Q: What does rev-vdW-DF2//r²SCAN+rVV10 give for an inhibitor layer of dichlorodimethylsilane (bound by SiMe2Cl2 → SiC2H6Cl* + Cl*) on clean Cu(111) (surface cell area 1.48 nm²) (remark: r2SCAN+rVV10 missed its lab check on layers' densities and losses; this layer may not form)?
A: The saturation coverage (until sites run out or further molecules gain over 0.5 eV less than the first) is 2.0 molecules per nm².

Q: What does ωB97M-V//r²SCAN+rVV10 give for an inhibitor layer of (dimethylamino)trimethylsilane (bound by SiMe3(NMe2) + H* → SiC3H9* + C2H7N) on Si$_{0.5}$Ge$_{0.5}$(100) whose mixed Si-Ge dimers bear OH on Si and H on Ge, on alternating sides of the row (surface cell area 1.22 nm²) (remark: r2SCAN+rVV10 missed its lab check on layers' densities and losses)?
A: The saturation coverage (until sites run out or further molecules gain over 0.5 eV less than the first) is 3.3 molecules per nm².

Task: estimate the HSE06-D3(BJ)//r²SCAN+rVV10 result for an inhibitor layer of ethanol (bound by EtOH + OH* → C2H5O* + H2O) on native cobalt oxide, modelled as wurtzite CoO(0001) with 5.7 bridging OH/nm² (surface cell area 1.40 nm²) (remark: r2SCAN+rVV10 missed its lab check on layers' densities and losses).
Answer: saturation coverage (until sites run out or further molecules gain over 0.9 eV less than the first) 5.7 molecules per nm²

Task: estimate the optB88-vdW//r²SCAN+rVV10 result for an inhibitor layer of butanethiol (bound by BuSH → C4H9S* + ½ H2) on Ru(0001) surface with a full monolayer of hydrogen adsorbed at fcc sites (surface cell area 1.57 nm²) (remark: r2SCAN+rVV10 missed its lab check on layers' densities and losses; the full layer is unfavourable at 200 °C and 100 Pa; this layer may not form).
Answer: saturation coverage (until sites run out or further molecules gain over 0.5 eV less than the first) 5.1 molecules per nm²

Q: What does optB88-vdW//r²SCAN+rVV10 give for an inhibitor layer of 1,3-diisopropylimidazol-2-ylidene (bound by IiPr → C9H15N2* + ½ H2) on bare TiN(100) (1.78 nm² cell) (remark: r2SCAN+rVV10 missed its lab check on layers' densities and losses; its electronic state is in doubt)?
A: The saturation coverage (until sites run out or further molecules gain over 0.5 eV less than the first) is 1.7 molecules per nm².

Q: What does rev-vdW-DF2//r²SCAN+rVV10 give for an inhibitor layer of butanethiol (bound by BuSH → C4H9S* + ½ H2) on clean Ta(110) (surface cell area 1.23 nm²) (remark: r2SCAN+rVV10 missed its lab check on layers' densities and losses)?
A: The saturation coverage (until sites run out or further molecules gain over 2.0 eV less than the first) is 6.5 molecules per nm².

Task: estimate the optB88-vdW//r²SCAN+rVV10 result for an inhibitor layer of 3-hexyne (bound by hexyne → C6H10*) on disordered RuO2 layer on Ru(0001), with 3.8 OH per nm² (a model of ruthenium's native oxide) (1.57 nm² cell) (remark: r2SCAN+rVV10 missed its lab check on layers' densities and losses; its electronic state is in doubt; one more molecule would fit; one patch of a glass that a learned potential made).
Answer: saturation coverage (until sites run out or further molecules gain over 0.5 eV less than the first) 0.6 molecules per nm²

Task: estimate the optB88-vdW//r²SCAN+rVV10 result for an inhibitor layer of aniline (bound by aniline → C6H6N* + ½ H2) on (110)-oriented Mo with a (2×1) superstructure of O in threefold hollows (one O per two surface Mo atoms) (surface cell area 1.82 nm²) (remark: r2SCAN+rVV10 missed its lab check on layers' densities and losses).
Answer: saturation coverage (until sites run out or further molecules gain over 0.7 eV less than the first) 3.9 molecules per nm²

Q: What does optB88-vdW//r²SCAN+rVV10 give for an inhibitor layer of (dimethylamino)dimethyl(3,3,3-trifluoropropyl)silane (bound by SiMe2(C2H4CF3)(NMe2) → SiC6H13NF3* + CH3*) on clean W(110) (surface cell area 1.48 nm²) (remark: r2SCAN+rVV10 missed its lab check on layers' densities and losses; this form may be reached only by further steps)?
A: The saturation coverage (until sites run out or further molecules gain over 0.7 eV less than the first) is 1.3 molecules per nm².

Q: What does ωB97M-V//r²SCAN+rVV10 give for an inhibitor layer of dichlorodimethylsilane (bound by SiMe2Cl2 + H* → SiC2H6Cl* + HCl) on amorphous HfO$_{2}$ film surface with an areal OH density of 6.7/nm² (surface cell area 1.19 nm²) (remark: r2SCAN+rVV10 missed its lab check on layers' densities and losses; one patch of a glass that a learned potential made)?
A: The saturation coverage (until sites run out or further molecules gain over 1.1 eV less than the first) is 3.3 molecules per nm².

Q: What does rev-vdW-DF2//r²SCAN+rVV10 give for an inhibitor layer of trimethoxy(propyl)silane (bound by Si(nPr)(OMe)3 + H* → SiC5H13O2* + CH4O) on a-WO$_{3}$ with 4.1 OH/nm² (W native oxide model) (surface cell area 1.46 nm²) (remark: r2SCAN+rVV10 missed its lab check on layers' densities and losses; one patch of a glass that a learned potential made)?
A: The saturation coverage (until sites run out or further molecules gain over 0.5 eV less than the first) is 2.0 molecules per nm².

Q: What does optB88-vdW//r²SCAN+rVV10 give for an inhibitor layer of aniline (bound by aniline → C6H6N* + ½ H2) on clean Rh(111) (surface cell area 0.99 nm²) (remark: r2SCAN+rVV10 missed its lab check on layers' densities and losses; its electronic state is in doubt)?
A: The saturation coverage (until sites run out or further molecules gain over 2.0 eV less than the first) is 4.0 molecules per nm².